| Formula | Symmetry | Functional | Result |
|---|---|---|---|
| cubic TmNi4Cd | F-43m | r²SCAN | interband ε2 at 0.5 eV 74; interband ε2 at 0.75 eV 76; interband ε2 at 1 eV 40; interband ε2 at 1.25 eV 41; interband ε2 at 1.5 eV 32; interband ε2 at 2 eV 17 |
| tetragonal Ba4InP4 | P42/nmc | r2SCAN+rVV10 | interband ε2 at 3 eV 5.6; interband ε2 at 5 eV 8.4 |
| monoclinic Pt3Cu2Zn4 | C2/m | r²SCAN | interband ε2 at 0.5 eV 67; interband ε2 at 0.75 eV 41; interband ε2 at 1 eV 29; interband ε2 at 1.25 eV 28; interband ε2 at 1.5 eV 20; interband ε2 at 2 eV 13 |
| tetragonal Sc2HfGa9 | P4/mmm | r²SCAN | interband ε2 at 3 eV 16; interband ε2 at 5 eV 12 |
| tetragonal LaNiRuAs2 | P4/nmm | r²SCAN | interband ε2 at 0.5 eV 30; interband ε2 at 0.75 eV 31; interband ε2 at 1 eV 24; interband ε2 at 1.25 eV 21; interband ε2 at 1.5 eV 20; interband ε2 at 2 eV 16 |
| Hf6NiSi2 | P-62m | r²SCAN | interband ε2 at 3 eV 14; interband ε2 at 5 eV 8.6 |
| MgNi2In2 | P21/m | r²SCAN | interband ε2 at 0.5 eV 50; interband ε2 at 0.75 eV 30; interband ε2 at 1 eV 22; interband ε2 at 1.25 eV 16; interband ε2 at 1.5 eV 13; interband ε2 at 2 eV 12 |
| HfNb2In | P4/mmm | r²SCAN | interband ε2 at 0.5 eV 56; interband ε2 at 0.75 eV 62; interband ε2 at 1 eV 38; interband ε2 at 1.25 eV 30; interband ε2 at 1.5 eV 27; interband ε2 at 2 eV 23 |
| hexagonal LaPdPb | P-62m | r²SCAN | interband ε2 at 0.5 eV 22; interband ε2 at 0.75 eV 41; interband ε2 at 1 eV 39; interband ε2 at 1.25 eV 34; interband ε2 at 1.5 eV 30; interband ε2 at 2 eV 20 |
| monoclinic Ag6Au2Ga | C2/m | r²SCAN | interband ε2 at 3 eV 4.6; interband ε2 at 5 eV 3.9 |
| tetragonal V3Ru2Rh | P4/mmm | r²SCAN | interband ε2 at 3 eV 31; interband ε2 at 5 eV 12 |
| Ta4Nb4W | I4/mmm | r²SCAN | interband ε2 at 3 eV 19; interband ε2 at 5 eV 21 |
| hexagonal Hf6RuAs2 | P-62m | r²SCAN | interband ε2 at 0.5 eV 61; interband ε2 at 0.75 eV 41; interband ε2 at 1 eV 33; interband ε2 at 1.25 eV 28; interband ε2 at 1.5 eV 28; interband ε2 at 2 eV 21 |
| rhombohedral Sr5Ga9 | R-3m | r²SCAN | interband ε2 at 3 eV 14; interband ε2 at 5 eV 5.7 |
| tetragonal Ca2CoAl4Ge2 | I4/mmm | r²SCAN | interband ε2 at 0.5 eV 17; interband ε2 at 0.75 eV 17; interband ε2 at 1 eV 15; interband ε2 at 1.25 eV 13; interband ε2 at 1.5 eV 18; interband ε2 at 2 eV 17 |
| triclinic RhBi2 | P-1 | r2SCAN+rVV10 | interband ε2 at 3 eV 17; interband ε2 at 5 eV 8.8 |
| orthorhombic PdPtB | Pmn21 | r²SCAN | interband ε2 at 0.5 eV 20; interband ε2 at 0.75 eV 14; interband ε2 at 1 eV 8.1; interband ε2 at 1.25 eV 5.5; interband ε2 at 1.5 eV 7.8; interband ε2 at 2 eV 17 |
| Nb4AuC3 | P63/mmc | r²SCAN | interband ε2 at 3 eV 14; interband ε2 at 5 eV 9.3 |
| orthorhombic Ba2Pd4Si3 | Cmce | r²SCAN | interband ε2 at 0.5 eV 54; interband ε2 at 0.75 eV 34; interband ε2 at 1 eV 23; interband ε2 at 1.25 eV 22; interband ε2 at 1.5 eV 20; interband ε2 at 2 eV 17 |
| orthorhombic Pd2Ge | Pnma | r²SCAN | interband ε2 at 3 eV 12; interband ε2 at 5 eV 7.2 |
| Ni3AuBi8 | R-3 | r²SCAN | interband ε2 at 0.5 eV 100; interband ε2 at 0.75 eV 86; interband ε2 at 1 eV 64; interband ε2 at 1.25 eV 49; interband ε2 at 1.5 eV 43; interband ε2 at 2 eV 29 |
| Hf6Ga2Al | P-62m | r²SCAN | interband ε2 at 3 eV 11; interband ε2 at 5 eV 11 |
| tetragonal Ti2CrIr2PdAl2 | P-4m2 | r²SCAN | interband ε2 at 0.5 eV 46; interband ε2 at 0.75 eV 37; interband ε2 at 1 eV 26; interband ε2 at 1.25 eV 16; interband ε2 at 1.5 eV 16; interband ε2 at 2 eV 21 |
| monoclinic Y4Rh2InGe4 | C2/m | r²SCAN | interband ε2 at 0.5 eV 43; interband ε2 at 0.75 eV 23; interband ε2 at 1 eV 20; interband ε2 at 1.25 eV 26; interband ε2 at 1.5 eV 24; interband ε2 at 2 eV 19 |